First-principles data

| Crystal | System | Functional | Remark | Result |
|---|---|---|---|---|
| perovskite CaTiO3:La,Ga (4 La_Ca + 4 Ga_Ti per 8 f.u.) | monodomain at 0 K and constant strain, one unstressed quasi-random configuration, SG P1, pseudocubic lattice parameters a ≤ b ≤ c | PBEsol | the same calculation in r2SCAN+rVV10 missed its lab check; the perovskite cell's tilts and polarity may come from its cation order; the cell is polar, so this may be a frozen ferroelectric's response; r2SCAN+rVV10 overestimates undoped CaTiO3's permittivity | differential permittivity along b averaged over fields from −1 to +1 MV/cm 75.0; ΔPb at 1 MV/cm (stiffer polarity) 5.83 μC/cm²; stored energy density at 1 MV/cm along the b axis for the stiffer field polarity 2.51 J/cm³; b-axis polarization induced by a 1 MV/cm field of the softer polarity 7.28 μC/cm²; dielectric energy density at 1 MV/cm applied in the more easily polarised sense of the b axis 2.98 J/cm³ |
| a-InGaZnO (In:Ga:Zn = 5:1:6) with one O atom replaced by N | parent site O, CN = 3: Ga (1.82 Å), In (2.15 Å), In (2.16 Å) | r2SCAN | a learned potential made the glass; not checked against measurements, and a related check on crystals missed; one site in one model; may include the glass's own relaxation | (+1/−1) defect level above the top of the valence band 1.05 eV |
| amorphous Ga-Zn oxide (Ga:Zn = 2:1) | Ga atom (with a share of the trapped electrons; neighbours O at 1.90, 1.98, 2.01 and 2.11 Å; nearest metal Ga at 2.61 Å; 1.56 Å from the defect) at an O vacancy (charge 0; the missing O was bonded to 3 Ga; nearest metals Ga at 1.4 Å, Ga at 1.6 Å, Ga at 2.3 Å, Ga at 3.4 Å and Zn at 3.4 Å) | HSE06 ΔSCF on r2SCAN geometries | not checked against measurements; a learned potential made the glass | Ga 2p binding energy relative to the average for gallium in the defect-free film -0.32 eV |
| gaseous [LiMe]2 | - | PBE0-D3(BJ) | - | Li-C internuclear separation (center-ligand) 2.087 Å; IAO net atomic charge on the central lithium atom 0.84 e; q_Bader(Li), central atom 0.89 e; internuclear distance between the central atoms 2.156 Å |
| a-In–Ga–Zn–O with cation ratio In:Ga:Zn = 2:1:2 | In atom (bonded to 5 O; 3.83 Å from the defect) at interstitial H (charge +1; as a hydroxyl; nearest metals In at 2.5 Å, In at 2.7 Å, In at 2.8 Å, Zn at 2.8 Å and In at 2.9 Å) | r2SCAN | not checked against measurements; a learned potential made the glass; includes a lasting rearrangement of the glass; without the cell's charged background, about 0.2 eV higher per unit of positive charge; with the core hole its sign may differ | initial-state In 1s core-level binding energy shift relative to the In average in the defect-free film -0.22 eV; ΔEB(In 1s, initial state) with respect to the same site in the defect-free cell 0.04 eV |
| a-In–Ga–Zn–O with cation ratio In:Ga:Zn = 1:3:6 | Zn atom (neighbours O at 1.88, 1.95, 1.99 and 2.14 Å; nearest metal Zn at 2.82 Å; 2.38 Å from the defect) at an O vacancy (charge +1; the missing O was bonded to 2 Ga and 2 Zn; nearest metals Ga at 1.9 Å, Zn at 2.4 Å, Zn at 2.4 Å, Ga at 2.7 Å and Ga at 3.5 Å) | r2SCAN | not checked against measurements; a learned potential made the glass; the isotropic part lacks core polarization; this form is never the stable one in HSE06 | ⁶⁷Zn Fermi contact coupling constant 2.6 MHz; zinc-67 principal hyperfine parameter A of smallest magnitude 0.5 MHz; ⁶⁷Zn hyperfine principal value (intermediate in magnitude) 2.0 MHz; largest-magnitude principal component of the zinc-67 hyperfine interaction 5.3 MHz |
| surface obtained from bare monoclinic ZrO2(-111) by removing 0.8 O per nm² and filling the vacated sites with S | simulation cell with a 1.33 nm² cross-section parallel to the surface | r2SCAN+rVV10 | - | mean Bader charge before modification of surface Zr bonded to 1 S of the added atoms 2.65 e; mean Bader charge of surface Zr bonded to 1 added S, after modification 2.59 e; starting mean length of the surviving Zr–O back bonds at surface Zr to which 1 added S will be bonded 2.123 Å; average backbond length to O after the modification for surface Zr bound to 1 of the added S (intact backbonds only) 2.114 Å |
| gas-phase dissociation hfac⁺ (rearranged) → CF3CCHC(O)CF3 + O⁺ | parent molecule: the neutral radical of the hexafluoroacetylacetonato ligand | ωB97M-V//ωB97X-D3(BJ) | not checked against measurements; the ion is at best metastable | energy change on dissociation at 0 K 9.24 eV |